[r2SCAN meta-GGA] Mn2Ti2GeAs (Pmc21): bulk modulus = 104 GPa
[r2SCAN+rVV10] PrRbF4 (Pnma): bulk modulus = 67 GPa
[r2SCAN+rVV10] AuPt3Sb8 (R-3): bulk modulus = 111 GPa
[r2SCAN+rVV10] Cd2Pa2O7 (Fd-3m): bulk modulus = 111 GPa
[r2SCAN meta-GGA] Sc2GaAlTe6 (P21/m): bulk modulus = 24 GPa
[r2SCAN meta-GGA] Ta6Mg4GeC8 (P2/m): bulk modulus = 155 GPa
[r2SCAN meta-GGA] Nb2CSe2 (R-3m): bulk modulus = 56 GPa
[r2SCAN+rVV10] HgAgTh4 (I422): bulk modulus = 77 GPa
[r2SCAN+U] V12Ni17O48 (C2/m): bulk modulus = 134 GPa
[r2SCAN+rVV10] Cd2OF2 (Ibca): bulk modulus = 104 GPa
[r2SCAN meta-GGA] LaNiC2 (Amm2): bulk modulus = 141 GPa
[r2SCAN meta-GGA] CuGeP14 (P-1): bulk modulus = 22 GPa